First-principles data

HfAgZn₂ (Fm3̄m, #225) | N12 | C44: 55.81 GPa | isotropic Poisson ratio (VRH): 0.334 | longitudinal sound speed in the polycrystalline material: 3.971 km/s | v_t (polycrystal): 1.984 km/s | Debye characteristic temperature from elastic data: 261.4 K
AgAlSiO4 (I-4) | SevenNet-0+D3(BJ) (machine-learned potential) | C44: 31.47 GPa | isotropic Poisson ratio (VRH): 0.337 | longitudinal sound speed in the polycrystalline material: 5.403 km/s | v_t (polycrystal): 2.679 km/s | Debye characteristic temperature from elastic data: 374.6 K